Simulation summary

Task: estimate the r2SCAN+rVV10 result for NiSe2Br (C2/m).
Answer: L* value 73, a* coordinate in CIELAB color space 2, b* (CIELAB color) 4 and C* value in CIELAB color space 5

Q: What does r²SCAN give for Cu2ZnSi (R-3m)?
A: The L* value is 88, the a* coordinate in CIELAB color space is 0.00, the b* (CIELAB color) is 1 and the C* value in CIELAB color space is 1.

Task: estimate the r²SCAN result for Sc2AsP (P4/mmm).
Answer: L* value 70, a* coordinate in CIELAB color space 0.00, b* (CIELAB color) 2 and C* value in CIELAB color space 2

Task: estimate the r²SCAN result for Mg5Pt2 (Ibam).
Answer: L* value 87, a* coordinate in CIELAB color space 2, b* (CIELAB color) 7 and C* value in CIELAB color space 7